Compound & System & Theory & Remark & Transition-state energy E$_{TS}$ referenced to the isolated neutral passivated dangling bond and HCl(g) [eV] & ΔE of the final state (reference: passivated site alone at q = 0 and free HCl) [eV] & E(separated products) − E(separated reactants) [eV] \\
\hline
Si_2O≡Si dangling bond near the Si(001)/SiO$_{2}$ interface & 1.2 Å into the Si from interface 1, total charge 0, reaction: Si-H + HCl → Si-Cl + H2 & HISS & one path at one site in one model; not checked against measurements & 1.69 & -0.67 & -0.67 \\